Simulation summary

Compound & Symmetry & Theory & Result & observed \\
\hline
triclinic BeInAl2SiN5 & No. 1 & HSE06 & calculated min. direct gap 4.61 eV; crystal density 4.44 g/cm^3; signed distance to the hull of all other phases (positive above) 78 meV/atom & - \\
monoclinic Hg2ZnO3 & No. 9 & r2SCAN+rVV10 & calculated min. direct gap 1.43 eV & - \\
triclinic Cr2Si5O12 & No. 2 & r2SCAN+U & calculated min. direct gap 2.81 eV & - \\
monoclinic Na4WSe4S & No. 14 & r²SCAN & calculated min. direct gap 1.35 eV & - \\
trigonal Mg9FeO10(OH)2 & No. 156 & HSE06 & calculated min. direct gap 2.00 eV & - \\
magnetoplumbite-type SrAl12O19 & - & HSE06 & calculated min. direct gap 6.55 eV & band gap 7.6 eV (magnetoplumbite, approximate) \\
tetragonal Rb13Fe17O32 & No. 82 & HSE06 & calculated min. direct gap 2.78 eV; crystal density 4.09 g/cm^3; signed distance to the hull of all other phases (positive above) 38 meV/atom & - \\
orthorhombic YMoO3 & No. 62 & HSE06 & calculated min. direct gap 2.67 eV & - \\
K2NiC25N(PF6)F4 & P1 & HSE06 & calculated min. direct gap 0.31 eV & - \\
monoclinic AlPO4 & No. 14 & HSE06 & calculated min. direct gap 7.47 eV & - \\
CsLiCl2 & P3121 & PBE0 & calculated min. direct gap 7.23 eV; crystal density 2.70 g/cm^3; signed distance to the hull of all other phases (positive above) -3 meV/atom & - \\
orthorhombic NbSeF2 & No. 71 & r2SCAN+rVV10 & calculated min. direct gap 0.43 eV & - \\